Simulation summary

Q: What does r²SCAN give for an Ag2ClBr(010) slab (#42) (t_film = 11.8 Å)?
A: The ionization energy is 6.39 eV.

Q: What does HSE give for the (100) surface of MnCo5Ga2 (I4/mmm) (6.0 Å film) (remark: doubtful)?
A: The work function is 4.37 eV.

Q: What does HSE06+D3(BJ) give for a Nb_Sn center (site 1 of 3) in ZrSn3S8 (#156) (1 out of 9) (remark: doubtful)?
A: The calculated widest gap near the Fermi level is 0.450 eV, the net spin moment of the cell is 0.500 μB and the largest spin moment on one atom is 0.274 μB.

Q: What does HSE give for a (100)-oriented film of MnCo4Ni4 (with a thickness of about 11 Å, orientation given in the ordered crystal's own axes)?
A: The density of states within about 0.2 eV of the Fermi level is 0.228 states/eV per atom, the spin polarisation near the Fermi level is -3.42 % and the largest spin moment on one atom is 3.834 μB.

Task: estimate the r²SCAN result for LaAgCdP2 (P3m1).
Answer: lattice constant a 4.306 Å and lattice constant c 7.018 Å

Q: What does vdW-DF-C09 give for the (010) surface of NaO (Immm) (12.1 Å film)?
A: The electron affinity is 2.31 eV.

Q: What does GGA-PBEsol give for a LaRhAl2(001) slab (#63) (t_film = 10.9 Å)?
A: The work function is 3.93 eV.

Task: estimate the GGA-PBEsol result for Ca6Cu2N4SO (#139).
Answer: longitudinal speed of sound in a polycrystal 6.479 km/s, transverse speed of sound in a polycrystal 3.645 km/s and elastic Debye temperature 479.9 K